B2GP-PLYP-D3(BJ)//ωB97X-D3(BJ) predicts that the gas-phase dissociation BH(NH2) → BH + NH2 (remark: not checked against measurements) has a bond dissociation energy at 0 K of 5.12 eV. B2GP-PLYP-D3(BJ)//ωB97X-D3(BJ) gives cleavage of the MoCl3–F bond in gas-phase MoFCl3 (remark: not checked against measurements) a bond dissociation energy at 0 K of 4.65 eV. r2SCAN-D4//ωB97X-D3(BJ) predicts that the gas-phase dissociation HfCl2(NMe2) → HfCl2 + NMe2 (remark: not checked against measurements) has a bond dissociation energy at 0 K of 4.16 eV. PBE0-D3(BJ)//ωB97X-D3(BJ) gives the gas-phase dissociation SiCl3(OtBu) → SiCl2(OtBu) + Cl (remark: not checked against measurements) a bond dissociation energy at 0 K of 4.68 eV. CCSD(T)//ωB97X-D3(BJ) predicts that the loss of OAc from Al(OAc)2 to give Al(OAc) in the gas phase (remark: not checked against measurements) has a bond dissociation energy at 0 K of 3.92 eV. PBE0-D3(BJ)//ωB97X-D3(BJ) predicts that the gas-phase dissociation WO2H(OiPr) → WO2(OiPr) + H (remark: not checked against measurements) has a bond dissociation energy at 0 K of 3.36 eV. ωB97M-V//ωB97X-D3(BJ) predicts that the gas-phase dissociation SiCl2(NHMe2) → SiCl(NHMe2) + Cl (remark: not checked against measurements) has a bond dissociation energy at 0 K of 4.57 eV. PBE0-D3(BJ)//ωB97X-D3(BJ) gives cleavage of the CH2I–Cl bond in gas-phase CH2ClI (remark: not checked against measurements) a bond dissociation energy at 0 K of 3.33 eV. PBE0-D3(BJ)//ωB97X-D3(BJ) gives the gas-phase dissociation GaF → Ga + F (remark: not checked against measurements) a bond dissociation energy at 0 K of 5.83 eV. ωB97M-V//ωB97X-D3(BJ) predicts that the loss of NH2 from SnF(NH2)2 to give SnF(NH2) in the gas phase (remark: not checked against measurements) has a bond dissociation energy at 0 K of 1.11 eV. B2GP-PLYP-D3(BJ)//ωB97X-D3(BJ) gives the gas-phase dissociation NbOCl2 → NbCl2 + O (remark: not checked against measurements) a bond dissociation energy at 0 K of 7.52 eV. r2SCAN-D4//ωB97X-D3(BJ) predicts that the gas-phase dissociation nBuNH2 → CH3CH2CH2CHNH2 + H (parent molecule: butylamine) (remark: not checked against measurements) has a bond dissociation energy at 0 K of 3.66 eV.